Calculated properties

Within DD-r²SCAN, a pair made of nitrogen at a substitutional site and sulfur at a substitutional site in diamond cubic silicon (spin-polarized, total moment 0 μB at charge state +1 and 1 μB at charge state 0) (remark: depends on the cell's size; such values missed their lab check) is found to have an E_rel (q = +1, from the q = 0 geometry) of 0.02 eV, a Huang–Rhys factor on the q = +1 potential energy surface, starting from the q = 0 structure of 0.81, an effective vibrational energy ħΩ of the charge +1 state along the +1/0 configuration coordinate of 28 meV, an E_rel (q = 0, from the q = +1 geometry) of 0.02 eV, a Huang–Rhys factor on the q = 0 potential energy surface, starting from the q = +1 structure of 0.76 and an effective vibrational energy ħΩ of the charge 0 state along the +1/0 configuration coordinate of 26 meV.
Ni on Al's site in alpha-Al2O3 in R-3c (net spin 0 μB at charge +1 and 1 μB at charge 0) was studied in r2SCAN (remark: such values missed their lab check), where its E_rel (q = +1, from the q = 0 geometry) equals 0.98 eV, its Huang–Rhys factor on the q = +1 potential energy surface, starting from the q = 0 structure equals 13, its effective vibrational energy ħΩ of the charge +1 state along the +1/0 configuration coordinate equals 66 meV, its E_rel (q = 0, from the q = +1 geometry) equals 1.10 eV, its Huang–Rhys factor on the q = 0 potential energy surface, starting from the q = +1 structure equals 14 and its effective vibrational energy ħΩ of the charge 0 state along the +1/0 configuration coordinate equals 69 meV.